When Ba4Cu (Pm-3m) (on the lattice of Ba4Pt) is calculated with r²SCAN (remark: doubtful), the room-temperature resistivity is 89.7 μΩ·cm. When BaCdIn3 (I4mm) is calculated with GGA-PBEsol, the room-temperature resistivity is 21.5 μΩ·cm. When trigonal CaLuNi2As2 (P-3m1) is calculated with r²SCAN, the room-temperature resistivity is 17.5 μΩ·cm. We ran r²SCAN on hexagonal Ti4GaGeN2 (P-6m2) and found that its room-temperature resistivity is 25.4 μΩ·cm.